Calculated properties

Calculations on PtTaSe4 [C2/m] with MS-PBEl (remark: doubtful: it includes the strain energy of another functional's geometry) yield a formation enthalpy of -0.42 eV atom⁻¹. With DFT (PBEsol), we obtain for Cs2CdGeTe4 [I-42m, No. 121] a formation enthalpy of -0.58 eV atom⁻¹. With MACE-MPA-0 (machine-learned potential), we obtain for In2BAl2P5 [I-4m2, No. 119] a formation enthalpy of -0.22 eV atom⁻¹. With r²SCAN+D3(BJ), we obtain for BSeS [P-1, No. 2] a formation enthalpy of -0.29 eV atom⁻¹. Calculations on Ag2SnGeSi2P6 [P1, No. 1] (ordered, space group P1, 43% unlike pairs) with DFT (r2SCAN) yield a formation enthalpy of -0.08 eV atom⁻¹. With DFT (LDA), we obtain for Y4Te3S4 [C2/m, No. 12] (remark: doubtful: it includes the strain energy of another functional's geometry) a formation enthalpy of -1.80 eV atom⁻¹. With DFT (PBEsol), we obtain for Hg2GeSe4 [I-42m, No. 121] a formation enthalpy of -0.24 eV atom⁻¹. Calculations on BeAl2SiN4 [I-42m, No. 121] with RPA@r²SCAN yield a formation enthalpy of -1.43 eV atom⁻¹. Calculations on Mg2In2O5 [P6_3/mmc, No. 194] with DFT (PBEsol) yield a formation enthalpy of -2.07 eV atom⁻¹. Calculations on V3GeSi5 [I4mm] with SevenNet-l3i5 (machine-learned potential) yield a formation enthalpy of -0.36 eV atom⁻¹. Calculations on FeNi7B4 [Cmm2, No. 35] with DFT (r2SCAN) yield a formation enthalpy of -0.26 eV atom⁻¹. With DFT (r2SCAN), we obtain for beta-Co2P2O7 a formation enthalpy of -2.04 eV atom⁻¹. Calculations on CsY2H7 [Cmmm] with DFT (LDA) yield a formation enthalpy of -0.49 eV atom⁻¹. Calculations on FeCoPI [Pmm2, No. 25] with DFT (LDA) yield a formation enthalpy of -0.19 eV atom⁻¹. With TM, we obtain for AgAlTe2 [Pna2_1, No. 33] (remark: doubtful: it includes the strain energy of another functional's geometry) a formation enthalpy of -0.22 eV atom⁻¹. Calculations on HfPdNiAl [P-6m2] with TM yield a formation enthalpy of -0.66 eV atom⁻¹. Calculations on Sr3PbHf2O9 [P-3m1, No. 164] with SCAN yield a formation enthalpy of -3.11 eV atom⁻¹. Calculations on PtPd3Fe4 [I4/mmm, No. 139] with PET-OMat-S (machine-learned potential) yield a formation enthalpy of -0.10 eV atom⁻¹. With DFT (r2SCAN), we obtain for In3AlNSb3 [P3m1, No. 156] a formation enthalpy of 0.06 eV atom⁻¹. With rev-vdW-DF2, we obtain for BaSrIr2O6 [P3m1, No. 156] (remark: doubtful: it includes the strain energy of another functional's geometry) a formation enthalpy of -1.77 eV atom⁻¹. With DFT (PBEsol), we obtain for Co2Pt2CuRu2 [Pm, No. 6] a formation enthalpy of 0.17 eV atom⁻¹. Calculations on MgNbPt2 [P4/mmm, No. 123] with DFT (LDA) (remark: doubtful: it includes the strain energy of another functional's geometry) yield a formation enthalpy of -0.77 eV atom⁻¹. With DFT (PBEsol), we obtain for BaSiBi2 [Cmcm] a formation enthalpy of -0.29 eV atom⁻¹. With rev-vdW-DF2, we obtain for Sn4S5Te3 [P3m1, No. 156] a formation enthalpy of -0.30 eV atom⁻¹. Calculations on In8N3As4Sb [P3m1, No. 156] with DFT (r2SCAN) yield a formation enthalpy of -0.01 eV atom⁻¹. With DFT (PBEsol), we obtain for Ge2Bi2S5 [Cm, No. 8] a formation enthalpy of -0.31 eV atom⁻¹. Calculations on LiCoF4 [Cmmm, No. 65] with DFT (LDA) (remark: not the ground state; doubtful: it includes the strain energy of another functional's geometry) yield a formation enthalpy of -2.39 eV atom⁻¹. With DFT (PBEsol), we obtain for TaMnIr6 [P4/mmm, No. 123] a formation enthalpy of -0.40 eV atom⁻¹. With SevenNet-0 (machine-learned potential), we obtain for Ag2CoGeSe4 [Pmn21] (remark: not the ground state) a formation enthalpy of -0.17 eV atom⁻¹. With hybrid DFT (HSE06), we obtain for CsMg2Hg2As3 [Pmmm, No. 47] (remark: doubtful: it includes the strain energy of another functional's geometry) a formation enthalpy of -0.45 eV atom⁻¹. Calculations on Ti2RuCoSb2 [R3m, No. 160] with DFT (PBEsol) yield a formation enthalpy of -0.55 eV atom⁻¹. Calculations on Mn4GaAlN2 [P-6m2, No. 187] with DFT (PBEsol) yield a formation enthalpy of -0.41 eV atom⁻¹.